Simulation summary

## clean Ir(111) surface, surface Ir atom (bonded to 9 Ir, and to W of the adsorbate; 0.3 Å above the adsorbate-free surface's top heavy atom) beside the adsorbed product of the step WF5* → WF4* + F* (earlier: WF6 dissociates at its bond to F), surface coverage 0.98 nm⁻²
PBEsol ΔSCF on r²SCAN+rVV10 geometries results
remark: its lab check passed, but had no case like this; the product may have lower forms
iridium 4f7/2 electron binding energy below the Fermi level after calibration against a single experimental peak: 60.89 eV
EB(Ir 4f7/2) − EB(substrate Ir 4f7/2): 0.08 eV